TM run on RuRh2Al3 (space group P4/mmm), neutral B interstitial, 24-atom cell finished: density of states within about 0.4 eV of the Fermi level = 0.248 states/eV per atom
SevenNet-l3i5 (machine-learned potential) run on (100) Cr8Co surface (space group I4/mmm), 8.4 Å film finished: surface energy = 3.5 J/m²
HISS run on YZnPS (space group R-3m), sheet, 1 layer finished: electron effective mass = 0.27 electron masses
r2SCAN+D4 run on Bi3Sb5O4S8 (space group Imm2) finished: median energy of the optical transitions = 2.116 eV
HSEsol run on (311) IrSn2 surface (space group Fm-3m), 5.7 Å film (remark: doubtful: it includes the strain energy of another functional's geometry) finished: surface energy = 1.4 J/m²
HSE06 run on (11-20) Zr2NiAsP surface (space group P63/mmc), 3.8 Å film finished: theoretical band gap = 0.0 eV
HISS run on rutile MgF2 (space group P42/mnm), (110) surface, 9.8 Å film (remark: doubtful: it includes the strain energy of another functional's geometry) finished: surface energy = 0.7 J/m²
HSE06+D3(BJ) run on ordered Hf0.6Ti0.4S0.4Se1.6 (space group C2/m), neutral Hf-site vacancy (next to 6 Se), 45-atom cell (remark: doubtful: the cell, or its vacuum, may be too small for this result) finished: theoretical widest gap near the Fermi level = 1.010 eV, theoretical gap between filled and empty levels = 1.010 eV
r2SCAN run on Sc8C4N (space group R-3m), substitutional Si impurity at the C site (site 2 of 2), 25% Si (remark: doubtful: the average over energy may be far from the value at the Fermi level itself, and can even change the other way) finished: density of states within about 0.4 eV of the Fermi level = 0.567 states/eV per atom
r2SCAN run on TlCoCl3 (space group P63/mmc) (remark: doubtful: the cells may be in different spin or electronic states, so their differences needn't come from the stated change) finished: theoretical band gap = 0.6 eV
HSE06 run on Nb3MoCN2 (space group Immm), (100) surface, 8.7 Å film finished: density of states within about 0.2 eV of the Fermi level = 0.354 states/eV per atom
PBEsol run on Fe2CoPtNi2 (space group P4mm), (110) surface, 7.3 Å film finished: work function = 4.9 eV
r2SCAN+D4 run on In2GaAl3N6 (space group Pm), neutral N-site vacancy (site 2 of 6), 24-atom cell, from the pure elements finished: formation energy = 3.7 eV
LDA run on SrPd2ZnGa (space group I-4m2), neutral O interstitial, 25-atom cell finished: density of states within about 0.4 eV of the Fermi level = 0.396 states/eV per atom
HSE06 run on SrMgP2O7 (space group C2) (remark: doubtful: it includes the strain energy of another functional's geometry) finished: energy of mixing from Sr2P2O7 and Mg2P2O7 in the C2/m structure = 18.84 meV/atom
PBEsol run on Rh2PdPtO4 (space group P2/m) finished: theoretical band gap = 0.0 eV
r2SCAN run on ordered WTe0.75Se2.25 (space group P1) (remark: doubtful: it includes the strain energy of another functional's geometry) finished: energy of mixing from WTe3 and WSe3 in the Cmcm structure = 5.055 meV/atom
r2SCAN run on Zr2Pd9Ga (space group P4/mmm), substitutional Ta impurity at the Zr site, 1 in 4 finished: lattice constant a = 3.958 Å, lattice constant c = 11.80 Å, mean distance from the doped site to its 12 nearest neighbours = 2.776 Å, change in volume per atom = -0.952 %
MVS run on Y8CN3 (space group R-3m), Hf substituting for Y (next to 3 N), 1 in 32 finished: density of states within about 0.4 eV of the Fermi level = 0.573 states/eV per atom
LDA run on SnGe5Se3Te2S (space group Cm) (remark: doubtful: it includes the strain energy of another functional's geometry) finished: energy of mixing from SnGe5Se3Te3 and SnGe5Se3S3 in the Cm structure = 9.764 meV/atom
PBEsol run on Hf3Ta4C7 (space group R-3m) finished: elastic constant C33 = 550.1 GPa, elastic constant C44 = 245.0 GPa, Poisson's ratio (Hill average) = 0.210
r2SCAN run on (001) CaCuP2 surface (space group Cmcm), 12.8 Å film (remark: doubtful: the cells may differ in a second way, such as a distortion that only some of them made, so their differences needn't come from the stated change) finished: mean distance to the nearest neighbour = 2.452 Å, shortest distance between two atoms = 2.175 Å
HSE06@PBE run on rock-salt NaH finished: theoretical smallest direct gap = 5.831 eV
HSE12 run on FeAuSb4 (space group P21/c) finished: density of states within about 0.4 eV of the Fermi level = 0.335 states/eV per atom